Calculated properties

| crystal | case | functional | remark | log10 of the rate constant of crossing the barrier in s⁻¹ (from the adsorbed state, 300 °C) | log10 of the rate constant of crossing the barrier in s⁻¹ (from the adsorbed state, 400 °C) |
|---|---|---|---|---|---|
| bare Ge(100), with buckled dimers (p(2×2)) | reaction H2O → OH* + H* (dissociative adsorption), 1.28 nm² surface cell | transition-state theory on HSE06-D3(BJ)//r2SCAN+rVV10 | r2SCAN+rVV10 missed its lab check on barriers | 4.9 | 5.9 |